DFT results

| Formula | Case | Functional | Remark | Lower limit on the imaginary-mode frequency νi at the saddle point [1/cm] |
|---|---|---|---|---|
| amorphous SiO₂ surface bearing 1.4 free OH groups per square nanometer | etch step (*O)3SiF + HF(g) + HF(g) → (*O)2SiF2 + *OH + HF(g) (HF breaking the Si-O back bond, with a second HF as the proton's relay), cleavage of the 1.65 Å bond of the Si initially coordinated by F at 1.58 Å and O at 1.63, 1.63 and 1.65 Å, cell area 1.45 nm² | r2SCAN+rVV10 | one patch of a glass that a learned potential made; one site of one small amorphous model; other bonds change too; the surface is metastable, as it has a lower form | 608 |